Q: What does DFT-HSE06 give for a neutral oxygen interstitial in cubic LuO₆Ra₂Sb (Fm-3m) (30-atom cell, chemical potentials of the pure elements) (remark: doubtful: it includes the strain energy of another functional's geometry)?
A: The formation energy E_f is 4.6 eV.